BN in F-43m, C on B's site next to O on N's site, charge -1, spin 1/2, about Cs symmetry, nucleus: B with 4 N at 1.52 to 1.59 Å, 2.11 Å from the atom with the most spin, mean of 2 alike by HSE06 (remark: in a test radical the isotropic part was over 25% off the all-electron value) => ¹¹B isotropic HFCC 10.9 MHz, ¹¹B anisotropic hyperfine constant b (A∥ = a + 2b) 1.07 MHz